Formula	Symmetry	System	Method	Remark	²⁹Si isotropic hyperfine coupling constant [MHz]	Axial component b of the ²⁹Si hyperfine tensor (A∥ = a + 2b) [MHz]
diamond cubic Si	-	Ir_i center, charge 0, spin 1/2, about Cs symmetry, nucleus: Si with 4 Si at 2.35 to 2.37 Å, 3.8 Å from the atom with the most spin, mean of 2 alike	hybrid DFT (HSE06)	the isotropic part lacks core polarization	-15.8	-2.03
beta-Si3N4	#176	Fe_Si center, charge -1, spin 5/2, about Cs symmetry, nucleus: Si with 4 N at 1.69 to 1.75 Å, 3.11 Å from the atom with the most spin, mean of 2 alike	hybrid DFT (HSE06)	the isotropic part lacks core polarization	-2.10	-0.52
4H-SiC	-	(V_C + Ge_Si) complex, 4H polytype, charge +1, spin 1/2, on the hexagonal site of Si and the quasi-cubic site of C, about Cs symmetry, nucleus: Si with 4 C at 1.87 to 1.88 Å, 3.07 Å from the atom with the most spin	DD-PBE0 on HSE06 geometries	the isotropic part lacks core polarization	-12.9	-1.37
sinoite (Si2N2O)	-	(H_i + V_O) complex, charge -2, spin 1/2, about C1 symmetry, nucleus: Si with 1 H at 1.56 Å, 3 N at 1.89 to 2.03 Å and 1 Si at 2.29 Å, with the most spin	r2SCAN on HSE06 geometries	the isotropic part lacks core polarization	-95.9	-26.9